transition-state theory on r²SCAN+rVV10 predicts that the reaction Zr(NMe2)4 → C8H23N4Zr* + H* (by C-H scission; Zr(NMe2)4 = tetrakis(dimethylamido)zirconium) at a full inhibitor layer of butanethiol (bound by BuSH → C4H9S* + ½ H2; 6.1 per nm²), less one molecule per cell, on bare W(110) slab (1.48 nm² cell, gas at 10 Pa) (remark: not checked against measurements; from a constrained structure, not a true saddle; the reference layer relaxed to a lower form; with estimated vibrations) has a Arrhenius activation energy of the reaction from the adsorbed state (250 °C) of 3.79 eV, a log10 of the prefactor of the reaction from the adsorbed state in s⁻¹ (250 °C) of 8.0, a log10 of the rate constant of the reaction from the adsorbed state in s⁻¹ (250 °C) of -28.6 and a log10 of the reaction probability per collision (250 °C) of -41.9.